Simulation summary

formula & space group & case & theory & phonon-limited TCR at 300 K [% per K] \\
\hline
Li8Au & I4/mmm & - & Ziman's formula (on r2SCAN's electron-phonon coupling, with PBEsol's spin-orbit correction) & 0.377 \\
C₃W₂Y₂ & #12 & - & Ziman's formula (on r2SCAN's electron-phonon coupling, with PBEsol's spin-orbit correction) & 0.448 \\
Hf₃MgO & #63 & - & Ziman's formula (on r2SCAN's electron-phonon coupling, with PBEsol's spin-orbit correction) & 0.371 \\
IrLuMg₂ & #63 & - & Ziman's formula (on r2SCAN's electron-phonon coupling, with PBEsol's spin-orbit correction) & 0.353 \\
TiWCu & P4/nmm & - & Ziman's formula (on r2SCAN's electron-phonon coupling, with PBEsol's spin-orbit correction) & 0.377 \\
La10Sn4O3 & I4/mmm & - & Ziman's formula (on r2SCAN's electron-phonon coupling, with PBEsol's spin-orbit correction) & 0.352 \\
Hf₂Pb₃Sc₃ & #193 & - & Ziman's formula (on r2SCAN's electron-phonon coupling, with PBEsol's spin-orbit correction) & 0.352 \\
As₂Te₄Zr₅ & #166 & - & Ziman's formula (on r2SCAN's electron-phonon coupling, with PBEsol's spin-orbit correction) & 0.358 \\
Sc₃Se₂Te₂ & #12 & spin-orbit: if heavy & Ziman's formula (on r2SCAN's electron-phonon coupling, with PBEsol's spin-orbit correction) & 0.369 \\